rev-vdW-DF2//r²SCAN+rVV10 gives the reaction H* + H* → H2(g) (recombinative desorption) at neighbouring atoms of two dimers in one row (Si-H and Si-H) on otherwise clean Si(001)-2×1, calculated in a cell of four dimers (1.18 nm² cell) (remark: not checked against measurements; a bare dimer is flat rather than buckled in some state; a state with two lone dangling bonds may have a lower, spin-polarized form; includes a rearrangement after desorption) a desorption energy of the volatile product of -0.43 eV.
r2SCAN gives an In atom (bonded to 5 O; 3.64 Å from the defect) at interstitial H (charge -1; as a hydroxyl; nearest metals In at 2.5 Å, Ga at 2.6 Å, Ga at 2.7 Å, In at 2.8 Å and Ga at 2.9 Å) in glassy InGaZnO4 (remark: not checked against measurements; a learned potential made the glass; metals trap two of the electrons, and in HSE06 such forms are almost never as stable as charge +1; without the cell's charged background, about 0.2 eV higher per unit of positive charge; with the core hole its sign may differ) an initial-state contribution to the In 1s binding energy shift from the average over In atoms in the defect-free film of 0.23 eV and a ΔEB(In 1s, initial state) with respect to the same site in the defect-free cell of 0.10 eV.
scalar-relativistic ωB97M-V predicts that a free pair of neutral manganese and silver atoms (lowest electronic state found, head-on collision, by centre-of-mass energy) (remark: not checked against measurements) has a distance of closest approach r0 at E = 1 eV of 2.025 Å, a distance of closest approach r0 at E = 3 eV of 1.860 Å, a distance of closest approach r0 at E = 10 eV of 1.613 Å, a distance of closest approach r0 at E = 30 eV of 1.353 Å, a distance of closest approach r0 at E = 100 eV of 1.058 Å and a distance of closest approach r0 at E = 300 eV of 0.819 Å.
r²SCAN+rVV10//rev-vdW-DF2 predicts that N2H4 adsorbed on Mo(110) precovered with 3.6 Br per nm² (1.12 nm² cell) (remark: the same calculation in rev-vdW-DF2 missed its lab check on clean surfaces) has an E_ads (negative if bound) of -1.87 eV and an E_ads − E_ads(clean surface), positive if weaker of 0.01 eV.
r²SCAN with semicore states gives a Zn atom (bonded to 4 O at 1.90 to 2.08 Å) in Ga-Zn-O in the amorphous phase (Ga:Zn at. ratio 2:1) (defect-free, quenched sample 1) (remark: such values missed their lab check; a learned potential made the glass) a ⁶⁷Zn quadrupole coupling constant (C_Q) of -16.7 MHz.
RPBE predicts that Mn_Al at the Al3Sc(111)/α-quartz SiO2(0001) coincidence interface with O-terminated SiO2 (one solute atom per 0.87 nm², matched at 3:4 surface cells, rotated by 30°, SiO2 strained by 1.7% and 1.7%) (remark: not checked against measurements; an idealized interface, with no sites tried inside the SiO2; the partner has distorted; a lower structure may exist) has a minimum segregation energy over all sites, relative to a substitutional site in bulk Al3Sc (negative if bound) of -0.14 eV.
PBE0-D3(BJ)//ωB97X-D3(BJ) predicts that the gas-phase ion-pair formation e⁻ + Ta(OMe)3 → Ta(OMe)2⁺ + OCH3⁻ + e⁻ (remark: not checked against measurements; a ground state's spin is unsure) has a thermochemical threshold at 0 K of 9.72 eV.
r²SCAN+rVV10 predicts that GaN (wurtzite), Sc content 41.7% of cation sites ((0001) film at +2% biaxial strain, one quasi-random Ga28Sc20N48 cell) (remark: this method missed its lab check) has a high-frequency relative permittivity ε∞ perpendicular to c of 5.93 and an ε∞,∥ of 6.12.
r²SCAN+rVV10 predicts that a 4-atom Pd cluster on the bare AlN(10-10) surface (lowest heaped or upright form) has a minimum intra-cluster Pd-Pd bond length of 2.50 Å, a nearest-neighbour distance to surface N of 2.15 Å, a cluster net charge from Bader analysis of -0.67 e, a net Hirshfeld spin moment of the cluster of 1.7 Bohr magnetons and an E_adh (vs. isolated cluster at its as-adsorbed geometry, positive if bound) of 6.61 eV.
transition-state theory on r²SCAN+rVV10 predicts that the reaction [C2H5O]* + Ru(EtCp)2 → EtCp* + [C2H5O]Ru(EtCp) (Ru(EtCp)2 = bis(ethylcyclopentadienyl)ruthenium) at a full inhibitor layer of ethanol (bound by EtOH + OH* → C2H5O* + H2O; 4.5 per nm²), less one molecule per cell, on hydroxylated monoclinic ZrO2(-111), with 4.5 bridging OH per nm² (1.33 nm² cell, gas at 10 Pa) (remark: not checked against measurements; a higher saddle may lie on the way; from a constrained structure, not a true saddle; the constraint may raise the top; with estimated vibrations) has a log10 of the frequency factor for reaction of the adsorbed molecule in s⁻¹ at 250 °C of 12.5 and a decadic logarithm of the rate coefficient in s⁻¹ for reaction out of the adsorbed state at 250 °C of -24.7.
PBE0-D3(BJ)/SMD//B3LYP-D4 gives the aqueous reaction HF + SiHF2(SiH3) → SiHF3 + SiH4 (undissociated molecules at 1 mol/L in pure water, no explicit solvent) (remark: checked against only a few measurements; the continuum hydrates HF too weakly) a reaction free energy at 25 °C of -136.1 kJ/mol.
HSE06 gives the (-211) twin interface in monoclinic HfO2 (remark: not checked against measurements) a work of separation per unit area of 1.43 J m-2.
ωB97X-D3(BJ) gives gaseous RuMe(CO) (name: carbonyl(methyl)ruthenium) a ZPE of 1.180 eV, a harmonic wavenumber of the lowest-frequency vibration of 107 1/cm and a highest ν_harm of 3107 1/cm.
TASK predicts that a Se vacancy near the interface of amorphous HfO2 on monolayer WSe2 (1.6 Å into the monolayer WSe2 from interface 1, at a site bonded to 3 W) (remark: one site in one model; the same calculation in HSE06 missed its lab check) has a disproportionation energy U_eff for 2 D^q → D^(q+1) + D^(q−1), q = -1 of 0.55 eV.
HSE06 predicts that substitutional Au on the Si site in β-Si3N4 (net spin 0 μB at charge -1 and 1 μB at charge -2, in a metastable form at charge -2) (remark: the spin is unsure; such barriers missed their lab check, and real ones can be far lower) has a non-radiative hole-capture barrier by Marcus theory, starting from charge state -2 of 1.34 eV.
ωB97M-V/SMD//B3LYP-D4 with 12 explicit outer waters predicts that Pt(C3H4N2)(OH)(H2O)2⁺ (aq) (square planar, singlet, ligand bound by 1 ring N, protonated at ring N; ligand, in any protonation state: pyrazole) has a total intrinsic atomic orbital (IAO) charge on the outer waters of 0.25 e.
r²SCAN+rVV10 gives single Pt atom on freestanding 1T-HfSe2 monolayer with two Se vacancies at nearest sites on opposite faces (remark: not checked against measurements; may not be converged; the empty opening is metastable; leaving the opening costs more) a penetration barrier through the sheet from the landing site of 0.97 eV.
rev-vdW-DF2//r²SCAN+rVV10 gives the reaction N2H4(g) → N2H3* + H* (dissociative adsorption; N2H3 goes to the Ga atom and H to the N atom) at two bonded surface atoms (bare Ga and bare N) on clean GaN(11-20) surface (1.14 nm² cell) (remark: r2SCAN+rVV10 missed its lab check on barriers) an energy barrier relative to the adsorbed reactants of 1.62 eV, an energy of the activated complex with the isolated reactants taken as zero of -0.36 eV and a barrier ΔE‡ to the back reaction of 1.57 eV.
ωB97X-D3(BJ) predicts that gaseous TaF5(NMe3) (name: pentafluoro(trimethylamine)tantalum) has a maximum F-Ta-N angle of 176 °.
optB88-vdW//rev-vdW-DF2 gives CH3C(O)2CHC(CH3)O(ads) → CH3C(O)2CHC(CH2)O(ads) + H(ads) on the Ru(10-15) surface (remark: the same calculation in rev-vdW-DF2 missed its lab check) an energy barrier for the surface reaction from the adsorbed initial state of 0.30 eV.
transition-state theory on rev-vdW-DF2//r²SCAN+rVV10 predicts that the reaction MoCl3* → MoCl2* + Cl* (further dissociation; following MoCl5 → MoCl4* + Cl* and then MoCl4* → MoCl3* + Cl*; the grafted Mo is bonded to four Cu of the surface) on clean copper (111) surface (0.88 nm² cell) (remark: not checked against measurements) has a decadic logarithm of the kinetic constant for passing over the barrier, k in s⁻¹, at 100 °C of 7.0, a decadic logarithm of the kinetic constant for passing over the barrier, k in s⁻¹, at 200 °C of 8.0, a decadic logarithm of the kinetic constant for passing over the barrier, k in s⁻¹, at 300 °C of 8.7 and a decadic logarithm of the kinetic constant for passing over the barrier, k in s⁻¹, at 400 °C of 9.2.
PBEsol on r²SCAN+rVV10 geometries gives perovskite-type LaAlO3 ((110) film at 0% biaxial strain, space group R-3c, pseudocubic axes a ≤ b) (remark: not checked against measurements; its symmetry isn't settled) an average Born effective charge of La along the a axis of 4.44 e, an average Z*bb(La) of 4.44 e, an average Born effective charge of La along the c axis of 4.45 e, an average Born effective charge of Al along the a axis of 2.91 e, an average Z*bb(Al) of 2.91 e and an average Born effective charge of Al along the c axis of 2.91 e.
optB88-vdW//rev-vdW-DF2 gives Al(CH3)ClI adsorbed on θ-CuAl2(001) with Al termination (remark: the same calculation in rev-vdW-DF2 missed its lab check on binding energies) a free energy of adsorption with harmonic vibrational contributions at 200 °C and 10 Pa of -0.54 eV, a free energy of adsorption with harmonic vibrational contributions at 300 °C and 10 Pa of -0.26 eV and a free energy of adsorption with harmonic vibrational contributions at 400 °C and 10 Pa of 0.00 eV.
PBEsol ΔSCF on r²SCAN+rVV10 geometries predicts that a surface Ru atom (bonded to 6 Al and 4 Ru, and to S of the adsorbate; 0.1 Å above the adsorbate-free surface's top heavy atom; one of 2 alike) beside intact adsorbed EtSH on bare RuAl(110) (coverage 1.00 per nm²) (remark: its lab check passed, but had no case like this; at best metastable, as a reacted form is lower) has an EB(Ru 3d5/2) − EB(substrate Ru 3d5/2) of 0.20 eV.
PBE0-D3(BJ)//ωB97X-D3(BJ) gives the gas-phase dissociative electron attachment e⁻ + AlMe2(OSiH3) → AlMe(OSiH3)⁻ + CH3 (remark: not checked against measurements) a thermochemical threshold at 0 K of 2.23 eV.
optB88-vdW//rev-vdW-DF2 gives SiH2Cl2 on the Si-terminated C49-TiSi2(021) surface (a < c < b) (remark: the same calculation in rev-vdW-DF2 missed its lab check on binding energies; some starts fell apart, so it may be short-lived) a free energy of adsorption with harmonic vibrational contributions at 200 °C and 10 Pa of 0.74 eV, a free energy of adsorption with harmonic vibrational contributions at 300 °C and 10 Pa of 0.97 eV and a free energy of adsorption with harmonic vibrational contributions at 400 °C and 10 Pa of 1.19 eV.
r²SCAN-D4/SMD//B3LYP-D4 predicts that the aq. reaction forming Si(OH)3(NH2) plus SiH3(NHSiH3) from NH3 plus Si(OH)3(N(SiH3)2) (undissociated molecules at 1 mol/L in pure water, no explicit solvent) (remark: checked against only a few measurements) has a reaction free energy at 25 °C of 4.2 kJ/mol.
LAK on r²SCAN geometries gives an O atom (bonded to 2 In and 1 Ga; 2.90 Å from the defect) at interstitial H (charge +1; as a hydroxyl; nearest metals Ga at 2.3 Å, In at 2.6 Å, In at 2.8 Å, In at 3.0 Å and In at 3.0 Å) in In-Ga-O in the amorphous phase (In:Ga at. ratio 3:1) (remark: such values missed their lab check; a learned potential made the glass) a ¹⁷O quadrupole coupling C_Q (eQV_zz/h) of 4.54 MHz.
optB88-vdW//rev-vdW-DF2 gives Rh(CH3NC(CH3)NCH2)(CO)2 adsorbed on Rh(111) precovered with 23.5 B per nm² (1.57 nm² cell) (remark: the same calculation in rev-vdW-DF2 missed its lab check on clean surfaces; the surface itself rearranges; the layer rearranges into a lower form than its reference; an adsorbed state may be short-lived; a bond is so stretched that an adsorbate may be little more than its pieces; a ligand is bound by another atom than usual; the search may have missed a lower arrangement of the layer; it binds differently on the clean surface) an E_ads − E_ads(clean surface), positive if weaker of -0.05 eV.
rev-vdW-DF2 on r²SCAN+rVV10 geometries predicts that Mn adatom on free-standing graphene with a divacancy (remark: the same calculation in r2SCAN+rVV10 missed its lab check) has a binding energy at the most stable site, relative to the free atom (positive = bound) of 4.89 eV, a transition-state energy relative to the isolated atom, for passage through the sheet of -4.65 eV, an energy change from an adatom on the pristine sheet to the most stable site of -4.69 eV and a transition-state energy for passing through the sheet, relative to an adatom on the pristine sheet of -4.45 eV.
DD-PBE0 on r²SCAN geometries predicts that interstitial Bi in organosilicate glass (SiCOH) with a CH3/Si ratio of 2/3 (charge -1, Fermi level at mid-gap, mean over cells' lowest sites) (remark: not checked against measurements; the glass is a bond-switching model) has a solution energy with a gas-phase Bi atom as reference of 2.78 eV.
HSE06 predicts that substitutional Cu on the Ti site in rutile (TiO2) (charge +2, spin 5/2, about C1 symmetry, nucleus: Cu with 6 O at 1.95 to 1.97 Å, part of the defect and with the most spin) (remark: not checked against measurements; a lower, rearranged state exists) has a copper-63 quadrupolar coupling constant of 6.55 MHz and a nuclear quadrupole coupling asymmetry η of 0.05.